Calculated properties

WVO$_{4}$ [P$\bar{4}$2$_{1}$m] | HSEsol | largest spin moment on one atom: 1.106 μB